First-principles data

Formula; Case; Functional; Remark; Hirshfeld (stockholder) charge of cobalt in the product [e]
gas-phase reaction of Co(CH2CHCH2)(CO)2 with SiH4 giving the oxidative-addition product CoH(CH2CHCH2)(SiH3)(CO)2; -; ωB97X-D3(BJ); the bond is only partly broken in the product; -0.04
gas-phase reaction CoCp(CO) + SiH(OSiH3)3 → CoH(Si(OSiH3)3)Cp(CO); "second reactant: a molecular model of a hydride; surface modeled: silica"; ωB97X-D3(BJ); the bond is only partly broken in the product; -0.02
gas-phase reaction CoCp(CO) + SiH3NHSiH3 → CoH(N(SiH3)2)Cp(CO); "second reactant: a molecular model of an imide bridge; surface modeled: silicon nitride"; ωB97X-D3(BJ); -; 0.12
the gas-phase reaction CoCp(CO) + Si(NH2)4 → CoH(NHSi(NH2)3)Cp(CO); "second reactant: a molecular model of an amino group; surface modeled: silicon nitride"; ωB97X-D3(BJ); -; 0.10
the gas-phase reaction CoCp(CO) + HOSiH2OSiH2OH → CoH(OSiH2OSiH2OH)Cp(CO); "second reactant: a molecular model of a pair of neighbouring silanols; surface modeled: silica"; ωB97X-D3(BJ); -; 0.13